[B2GP-PLYP-D3(BJ)//ωB97X-D3(BJ)] dissociative (e,2e) ionization of gas-phase Cr(C6H6)(CO)3 to CO⁺ and neutral Cr(C6H6)(CO)2 (remark: not checked against measurements; the double hybrid and the other functionals disagree; a ground state's spin is unsure; spin-contaminated): thermochemical threshold energy at 0 K = 17.63 eV
[r²SCAN-D4//ωB97X-D3(BJ)] hfac⁻ formation by DEA to gaseous Pd(NH2)(1,1,1,5,5,5-hexafluoropentane-2,4-dionato), with Pd(NH2) as the neutral co-fragment, hfac: hexafluoroacetylacetonato (remark: not checked against measurements): thermochemical threshold energy at 0 K = -0.54 eV
[B2GP-PLYP-D3(BJ)//ωB97X-D3(BJ)] gas-phase dissociative ionization e⁻ + SeH(NEt2) → Se(NEt2)⁺ + H + 2 e⁻ (remark: not checked against measurements): thermochemical threshold energy at 0 K = 10.01 eV
[r²SCAN-D4//ωB97X-D3(BJ)] gas-phase dissociative ionization e⁻ + TeMe(NiPr2) → Te(NiPr2)⁺ + CH3 + 2 e⁻ (remark: not checked against measurements; a ground state's spin is unsure): thermochemical threshold energy at 0 K = 8.82 eV
[ωB97M-V//ωB97X-D3(BJ)] gas-phase dissociative electron attachment e⁻ + LaCl2(NEt2) → LaCl(NEt2) + Cl⁻ (remark: not checked against measurements): thermochemical threshold energy at 0 K = 1.85 eV
[PBE0-D3(BJ)//ωB97X-D3(BJ)] gas-phase dissociative ionization e⁻ + Co(vtms)(CO)2(NO) → Co(vtms)(CO)2 + NO⁺ + 2 e⁻, vtms: vinyltrimethylsilane (remark: not checked against measurements): thermochemical threshold energy at 0 K = 10.89 eV
[CCSD(T)//ωB97X-D3(BJ)] gas-phase dissociative attachment (e + NbCl5(AsH3) → AsH3 + NbCl5⁻) (remark: not checked against measurements): thermochemical threshold energy at 0 K = -2.79 eV
[ωB97M-V//ωB97X-D3(BJ)] gas-phase dissociative electron attachment e⁻ + Mg(NH2)(NHtBu) → Mg(NHtBu) + NH2⁻ (remark: not checked against measurements): thermochemical threshold energy at 0 K = 3.03 eV